According to r2SCAN, Fe11CoB4 (Pm, monoclinic) has a net magnetic moment of 1.7 μB/atom.